DFT results

We ran DFT-r2SCAN on BaTh₃ON₄ (R3m) and found that its net magnetization is 0.00 Bohr magnetons per atom.
We ran DFT-r2SCAN on MnFe$_{6}$Ga (P-6m2) and found that its cell volume per atom is 12.1 Å³/atom.
We ran DFT-r2SCAN on ZnGaMoO$_{4}$ (P4$_{3}$22) and found that its E$_{form}$ is -1.87 eV atom⁻¹.
We ran DFT-r2SCAN on Ni$_{3}$Mo$_{8}$N$_{12}$ (P-31m) and found that its cell volume per atom is 9.9 Å³/atom.